First-principles data

Q: What does AM05 give for ScAl2Si (Cmcm)?
A: The DOS within ~0.2 eV of E$_F$ is 0.491 states/eV per atom.

Task: estimate the GFN1-xTB (tight binding) result for WSSe (P$\bar{6}$m2) (+1.2% shear strain between [1-100] and [0001]) (remark: doubtful: it relaxed to a cell whose proportions differ from the given one's by over 8%).
Answer: lowest optical phonon frequency at Γ (imaginary shown as negative) 23.53 cm^-1